Computed values

* Cs6OBr4 (R-3c), (10-10) biaxial strain, ε = -1.5%: PBE0 theoretical band gap 3.84 eV
* Ti2ZrMoSi4 (Pm), [001] axis strained uniaxially by -3%: DFT (PBE) longest distance from Zr to its first shell of neighbours 2.809 Å, mean transverse strain 0.926 %
* Ga2AlSb2As (P3m1): DFT (PBE) shear modulus (Hill average) 30.53 GPa, Young's modulus (Hill average) 76.17 GPa, elastic constant C11 94.56 GPa, elastic constant C12 32.25 GPa, elastic constant C13 23.52 GPa, elastic constant C33 105.0 GPa
* double perovskite Ba2YBiO6 (Fm-3m): PET-OMAD-S (machine-learned potential) bulk modulus 122 GPa
* SrAl2SnO6 (P4/mmm): DFT (PBEsol) density of states within about 0.2 eV of the Fermi level 0.230 states/eV per atom
* HfTiMo2Si8 (Pm): PET-OMAD-S (machine-learned potential) volume 14.3 Å³ per atom
* In7GaP6As2 (Pm): HSE06@PBE theoretical smallest direct gap 1.300 eV
* ScAlN2 (P-4m2): DFT (PBE) density 3.303 g/cm³, mean distance to the nearest neighbour 1.981 Å, lattice constant a 3.277 Å, lattice constant c 4.678 Å, mean distance from the Sc site to its 4 nearest neighbours 2.085 Å